Calculated properties

PET-OMat-S (machine-learned potential) gives a (100)-oriented Li₂BaGa₂ surface in I4/mmm, No. 139 (4.9 Å film) a surface energy σ of 0.4 J/m2.
r²SCAN predicts that a (10-11)-oriented Au₂In₃Sn surface in R-3m, No. 166 (4.0 Å film) (remark: doubtful: it includes the strain energy of another functional's geometry) has a surface energy σ of 0.7 J/m2.